Calculated properties

La4GeTeSe2 in #139 by HSE06 → calculated band gap 0.00 eV
CClN in #107 by HSE06+D3(BJ) → calculated band gap 7.03 eV
TiCu2MgS4 in #82 by HSE06 → calculated band gap 2.10 eV
Au3Zr in #59, (010)-plane biaxial strain: -3% by OFR2 → calculated band gap 0.00 eV
ordered Ge2.5Si1.5C3 in #8, (001)-plane biaxial strain: -1% by PBEsol → calculated band gap 0.00 eV
C2H6N10O2 in #2, (001)-plane biaxial strain: -2% by rVV10 → calculated band gap 3.10 eV
GaIn6As7 in #146 by WC → calculated band gap 0.00 eV
CaBa2Sb2 in #164, constrained to the Ba2SrSb2 lattice by PBEsol → calculated band gap 0.22 eV
C6H2Cl2O4 in P21/c, +2% biaxial strain in the (001) plane, other dimensions held by HSE06+D3 → calculated band gap 2.13 eV
CrIBr2 in #5, FM state by HSE12 → calculated band gap 2.56 eV
NiCuCs2Cl6 in #164, constrained to the Rb2CuNiCl6 lattice by LDA → calculated band gap 0.00 eV
BiInCsH in #156, (0001) biaxial strain, ε_∥ = +2%, ε_⊥ = 0 by PBEsol (remark: doubtful: the gap is so narrow that the bands may be crossed or inverted) → calculated band gap 0.04 eV
ordered InP0.25As0.5Sb0.25 in #82 by r2SCAN50 → calculated band gap 2.42 eV
NbWPtCu in Pmm2 by MS2 → calculated band gap 0.00 eV
AlMo2Ti3 in #123 by optB88-vdW → calculated band gap 0.00 eV
SnC in #186, uniaxial strain ε = +0.8% along [11-20] by TPSS → calculated band gap 0.65 eV